First-principles data

In-Ga-Zn oxide (amorphous, 2:3:1 metal atomic ratio), Ga atom (bonded to 4 O and 1 H; to 4 O without the defect; 1.75 Å from the defect) at an O vacancy holding one H (charge +1; as H on metal; the missing O was bonded to 2 Ga and 1 Zn; nearest metals Ga at 1.7 Å, Zn at 2.2 Å, Ga at 2.2 Å, Zn at 2.8 Å and Ga at 3.2 Å)
functional: HSE06 on r2SCAN geometries
remark: such values missed their lab check; a learned potential made the glass; includes a lasting rearrangement of the glass
⁷¹Ga C_Q: -18.6 MHz

reaction Ru(Me-amd)2(CO)2* → Ru(Me-amd)(CO)2* + Me-amd* on Ru(10-15) precovered with 5.9 CO per nm², 1.69 nm² cell, Me-amd: N,N'-dimethylacetamidinate
functional: harmonic transition-state theory on r2SCAN+rVV10//rev-vdW-DF2
remark: the same calculation in rev-vdW-DF2 missed its lab check on clean surfaces' barriers; any barrier to entering the layer is left out; may be too fast, as any rise to the separated fragments isn't counted
log10 of the reactive sticking coefficient at 300 °C, neglecting site blocking by the layer: 0.0

m-ZrO2, W_Zr center, charge -1, spin 3/2, about C1 symmetry, nucleus: O with 2 Zr at 2.00 to 2.15 Å and 1 W at 2.03 Å, 2.03 Å from the atom with the most spin
functional: HSE06
¹⁷O isotropic hyperfine coupling constant: 1.21 MHz
anisotropic ¹⁷O hyperfine coupling constant b (A∥ = a + 2b): 1.58 MHz
eQV_zz/h at the ¹⁷O nucleus: -1.39 MHz
asymmetry parameter η: 0.52
atomic spin population (Voronoi partitioning): 0.103 electrons
l = 0 projected spin population in the atom's PAW sphere: -0.001 electrons

amorphous Al2O3 bearing 7.2 OH groups per square nanometer, O atom (in H2O; bonded to 2 H, and to Al of the surface; donating 2 H bonds to O) of reacted OH (turned into H2O (with H from the slab, on Al)), surface coverage 0.90 nm⁻²
functional: r2SCAN+rVV10
remark: one small patch, and a learned potential made the glass; the surface is metastable, as it has a lower form; other products may be lower
shortest O–H bond length: 0.97 angstrom
longest O–H bond: 0.99 angstrom
r(O_ads–Al_surf): 2.12 angstrom
shortest donated H···O hydrogen-bond length: 1.71 angstrom
height h above the top non-H atom of the adsorbate-free slab: -1.6 angstrom

diamond-cubic Ge (Fd-3m), Co on Ge's site, at the measured lattice, charge 0, spin 1/2, about C3v symmetry, nucleus: Co with 4 Ge at 2.35 to 2.38 Å, part of the defect and with the most spin
functional: HSE06
remark: may be spin-contaminated
atomic spin population (Voronoi partitioning): 2.160 electrons
l = 0 projected spin population in the atom's PAW sphere: 0.017 electrons
p contribution to the site's PAW-sphere spin magnetisation: 0.011 electrons
d-orbital spin population in the atom's PAW sphere: 2.039 electrons

H-covered diamond(001)-2×1, neutral Sn atom on C's site, 1.01 nm² cell
functional: rev-vdW-DF2//r2SCAN+rVV10
remark: r2SCAN+rVV10 missed its lab check; includes a rearrangement of the surface
segregation energy from the ninth to the sixth atomic layer, negative if favourable: -0.09 eV

Si_W+V_Se defect complex in free-standing 2H-WSe2 single layer
functional: dielectric-dependent range-separated hybrid r2SCAN
remark: such values missed their lab check
(+1/0) thermodynamic transition level above the valence band edge: 0.47 eV
(+1/0) thermodynamic transition level below the conduction band edge: 2.11 eV
(+1/0) charge transition level relative to the vacuum level: -5.30 eV
(0/-1) thermodynamic transition level above the valence band edge: 1.45 eV
(0/-1) thermodynamic transition level below the conduction band edge: 1.12 eV
(0/-1) charge transition level relative to the vacuum level: -4.31 eV

Ho-substituted polar orthorhombic HfO2 with Ho on 6.25% of cation sites and 1.56% of the O sites vacant to compensate it, σ = 0, Hf30Ho2O63 SQS (one configuration), monodomain, direction 1 = longest axis, direction 3 = +P defined from the fluorite structure
functional: PBEsol
remark: not checked against measurements
piezoelectric strain constant d33: -2.0 pm/V
piezoelectric strain constant d31: -2.1 pm/V
piezoelectric strain constant d32: -2.0 pm/V
piezoelectric strain constant d15: -2.3 pm/V
piezoelectric strain constant d24: 7.6 pm/V
thin-film piezoelectric coefficient d33,f along c, substrate-clamped: -3.38 pm/V

YAl3N4 (Cm), Au on Al's site, an ordered alloy, on the 2a site with 4 N neighbours at a mean 1.96 Å
functional: r2SCAN with HSE06 band edges
zero-phonon energy for electron capture at a centre of charge -1: 2.02 eV
Franck–Condon relaxation energy on electron trapping by the -1 charge state: 0.72 eV
average vibrational quantum for electron capture by a centre of charge -1: 50 meV
classical electron capture barrier for charge state -1: 0.59 eV
full width at half maximum of the emission band at 300 K for electron capture at charge -1: 0.52 eV

a-SiO2 surface, OH coverage 4.1 nm⁻², etch step (*O)2SiF2 + HF(g) → (*O)SiF3 + *OH (HF breaking the Si-O back bond), Si site with initial d(Si–F) = 1.58, 1.58 Å and d(Si–O) = 1.59, 1.61 Å, 1.45 nm² supercell
functional: transition-state theory on RPBE//r2SCAN+rVV10
remark: r2SCAN+rVV10 missed its lab check on barriers; one patch of a glass that a learned potential made; one site of one small amorphous model; the surface is metastable, as it has a lower form
log10 of the rate constant (s⁻¹) from the adsorbed state at 25 °C: -6.2
log10 of the rate constant (s⁻¹) from the adsorbed state at 250 °C: 1.7
log10 of the rate constant (s⁻¹) from the adsorbed state at 600 °C: 5.9

one molybdenum atom incorporated on the niobium sublattice of NbSi2 at 1.2 Å below the silicon-terminated (10-12) face
functional: rev-vdW-DF2
d_min(Mo–Nb): 3.10 angstrom

the gas-phase dissociation Cr(CO)5(PF3)⁻ → Cr(CO)5⁻ + PF3
functional: ωB97M-V//ωB97X-D3(BJ)
remark: not checked against measurements
fragmentation energy at 0 K: 0.24 eV

amorphous InGaZnO4 slab bearing 6.9 OH per square nanometer of surface, band of the Si-O stretch of O bonded to Ga and Si (mixed with the Ga-O stretch of O bonded to Ga and Si; one mode per cell) at the reacting site after the step O-H* + SiMe3(NMe2) → O-SiMe3* + HNMe2, 1.2 nm² per periodic cell
functional: PBEsol
remark: not checked against measurements; one small patch, and a learned potential made the glass; the product may have lower forms
IR intensity per cell with the field normal to the surface: 97 km/mol

reaction Ti(N(CH3)2)4* → Ti(CH3NCH2)(N(CH3)2)3* + H* on Si-terminated C54-TiSi2(111) precovered with 8.8 Si per nm², slab cell with a surface area of 1.82 nm²
functional: rev-vdW-DF2
remark: the search may have missed a lower arrangement of the layer
stretched C-H bond length in the TS geometry (bond breaking): 1.89 angstrom
rigid-slab imaginary frequency at the first-order saddle point, given as a positive number: 185 cm^-1
Q_ads^TS (Bader, net): -0.31 e
ΔZPE‡ (forward): -0.13 eV

migration of interstitial F along the Σ5 (310) symmetric tilt grain boundary about [001] in CsCl-structured IrAl
functional: RPBE
remark: not checked against measurements
migration energy along [001]: 0.61 eV
migration energy along [1-30]: 3.32 eV
excess migration barrier over bulk for the easiest direction: 0.21 eV
migration barrier in the easiest direction minus the bulk's, plus the segregation energy: -3.23 eV

reaction Si2Cl6* → 2 SiCl3* on Ni-terminated δ-Ni2Si(100) (axes b < a < c) precovered with 1.9 PF3 per nm², slab cell with a surface area of 1.05 nm²
functional: harmonic transition-state theory on optB88-vdW//rev-vdW-DF2
remark: the same calculation in rev-vdW-DF2 missed its lab check on clean surfaces' barriers; close to its periodic image, so may depend on the cell's size; only an estimate, as no saddle converged
decadic logarithm of the forward rate coefficient in s⁻¹ at 200 °C: 5.3
decadic logarithm of the forward rate coefficient in s⁻¹ at 300 °C: 6.5
decadic logarithm of the forward rate coefficient in s⁻¹ at 400 °C: 7.4
log10 of the reverse rate coefficient in s⁻¹ per surface site at 300 °C, for unit coverages of the reacting species: -11.6

TaN (#225), suspended 0.61 nm diameter [100]-oriented nanowire, 12 atoms/cell, cell formula Ta6N6, 300 K, I ∥ wire axis
functional: PBEsol + non-self-consistent spin-orbit coupling on rescaled r2SCAN geometries
remark: not checked against measurements; partly reconstructed from the ideal cut
ballistic conductance: 4.14 G₀
ballistic conductance per unit area: 1.12 ×10¹⁵ S/m²
area-normalized ballistic conductance relative to bulk: 0.791
electrical conductivity normalized to the bulk value for the same constant relaxation time: 0.617

Si-terminated IrSi(011) surface with one Si atom at 1.5 Å depth replaced by Rh, axis convention b < a < c
functional: rev-vdW-DF2
remark: a whole plane shifted sideways, so it may depend on the slab's size
vertical position of Rh above the clean surface's outermost atoms: -1.56 angstrom
off-centre displacement of the rhodium atom: 0.41 angstrom
d_min(Rh–Si): 2.40 angstrom
d_min(Rh–Ir): 2.55 angstrom
Bader effective charge of Rh: -0.14 e
largest atomic displacement in the host lattice: 0.56 angstrom

C (Fd-3m), interstitial H at the intrinsic stacking fault on (111), charge +1
functional: r2SCAN (VASP)
remark: not checked against measurements; a relaxation didn't converge
minimum segregation energy over the fault sites (E_seg < 0 when bound): -0.194 eV

Al7BN8 (#8), Ru_i center, ordered alloy, elemental reference states for all atomic chemical potentials
functional: rev-vdW-DF2 with HSE06 band edges
remark: a lower state may be missing; not checked against measurements
formation energy with the Fermi level at midgap: 5.01 eV
lowest-formation-energy charge state at midgap: 0.00 e

α-GaN, Ca_Ga–Be_i pair, charge +1, C1 but nearly Cs symmetry, local vibrational mode: the 9th highest of 9 found about its light atoms, in a phonon gap
functional: r²SCAN
remark: further local modes may be missing
fractional contribution to the kinetic energy of the mode from one nitrogen atom located 1.67 Å from the defect beryllium: 0.32
fractional contribution to the kinetic energy of the mode from one nitrogen atom located 1.68 Å from the defect beryllium: 0.30
mode kinetic energy fraction on the defect Be: 0.17
kinetic energy fraction of the mode localized on a Ga neighbor at 2.31 Å from the defect Be: 0.05
kinetic energy fraction of the mode localized on a Ga neighbor at 2.30 Å from the defect Be: 0.04

step Ir(cyclo-CCH2CH2CHCHCH2CH2CH)(EtCp)* → Ir(EtCp)* + cyclo-CCH2CH2CHCHCH2CH2CH* on Ir(211)
functional: harmonic transition-state theory on RPBE//rev-vdW-DF2
remark: an adsorbate's ring lies on the surface, and has nearly left its metal; the saddle has no imaginary mode on a rigid slab
decadic logarithm of the forward rate coefficient in s⁻¹ at 200 °C: 10.6
decadic logarithm of the forward rate coefficient in s⁻¹ at 300 °C: 11.0
decadic logarithm of the forward rate coefficient in s⁻¹ at 400 °C: 11.3
log10 of the reverse rate coefficient in s⁻¹ per surface site at 300 °C, for unit coverages of the reacting species: 3.5

Cl atom adsorbed on the Al/Ru-terminated (110) surface of RuAl
functional: rev-vdW-DF2
d_min(Cl–Al), adsorbate Cl to surface Al: 2.45 angstrom
d_min(Cl–Ru), adsorbate Cl to surface Ru: 2.48 angstrom

4H-SiC, Zn_Si center, at the h site of Si, total magnetic moment 1 μ_B for q = -1 and 0 μ_B for q = -2
functional: HISS
remark: this method missed its lab check
(-1/-2) thermodynamic transition level above the valence band edge: 1.52 eV
(-1/-2) thermodynamic transition level below the conduction band edge: 2.16 eV

La-substituted polar orthorhombic HfO2 with La on 6.25% of cation sites and 1.56% of the O sites vacant to compensate it, epitaxially strained to the (001) plane of the polar phase at -2% biaxial strain, in its own lowest-energy orientation, single Hf30La2O63 SQS
functional: LDA
remark: not checked against measurements
shortest pseudocubic lattice parameter: 4.903 angstrom
intermediate axis length of the pseudocubic unit cell: 5.107 angstrom
largest of the three pseudocubic cell lengths: 5.232 angstrom

the gas-phase ligand exchange GaH2F + AlH3 → GaH3 + AlH2F
functional: PW6B95-D3(BJ)//ωB97X-D3(BJ)
remark: not checked against measurements
reaction enthalpy ΔHr (298 K): -84.9 kJ/mol

Ni(111) (clean surface), S atom (in C2H5S; bonded to C, and to 3 Ni of the surface) of reacted EtSH (split into C2H5S (on Ni) and H (on Ni)), surface coverage 1.20 nm⁻²
functional: PBEsol ΔSCF on r2SCAN+rVV10 geometries
remark: not checked against measurements; other products may be lower
core-level S 2p3/2 binding-energy shift (relative to S bonded to H and C in gaseous EtSH, after adding the adsorbate-free surface's work function): -1.47 eV

wurtzite AlN (P63mc), vanadium (V, which isn't a vacancy) on Al's site, charge -1, spin 3/2, about C1 symmetry, nucleus: Al with 4 N at 1.83 to 1.91 Å, 3.12 Å from the atom with the most spin
functional: DD-PBE0 on HSE06 geometries
e²qQ/h of ²⁷Al: -4.95 MHz
atomic spin population (Voronoi partitioning): 0.017 electrons

In-site-doped In2O3 (Ia-3) with [P]/([P] + [In]) = 3.12% (9.5×10²⁰ cm⁻³), uncharged dopants in a regular array, each next to 6 oxygen atoms, r2SCAN lattice as before doping, point symmetry 2 at the dopant, SOC ignored
functional: TASK on r2SCAN geometries
remark: the same calculation in HSE06 missed its lab check
calculated dopant-induced band-gap change ΔEg between host-derived band edges: -0.144 eV

shorted PbZr0.5Ti0.5O3-based FeCAP (P4mm phase, (001) orientation) with Cu(001) electrodes, 16 cation planes thick, ending in (Zr,Ti)O2 below and PbO above, ordered alloy, fcc Cu strained to fit the film, single domain, polarized toward the top interface
functional: PBEsol on r2SCAN+rVV10 geometries
remark: the same calculation in HSE06 missed its lab check
Schottky barrier for electrons ΦBn (P away from the contact): 1.20 eV
electron Schottky barrier height with polarization pointing toward the interface: 0.76 eV
Φp (P pointing away from the interface): 1.20 eV
Φp (P pointing toward the interface): 1.63 eV

β-Ga2O3, Hf_Ga–H_i pair, charge 0, on the Ga site with 6 O at 1.94 to 2.07 Å, atom: O with 2 Ga at 1.86 to 1.87 Å and 1 Hf at 2.05 Å, 2.1 Å from the defect
functional: PBEsol ΔSCF on r2SCAN geometries
remark: such values missed their lab check
O 1s BE shift referenced to the same crystallographic site in the pristine host: 0.25 eV
O 1s core-level shift with respect to the site-averaged pristine bulk value: 0.35 eV

zeta-Nb2O5, Er_Nb center, using elemental reference phases for the atomic chemical potentials
functional: r2SCAN with HSE06 band edges
remark: the guest's 4f shell is frozen; not checked against measurements
formation energy with the Fermi level at midgap: 1.09 eV
lowest-formation-energy charge state at midgap: -2 e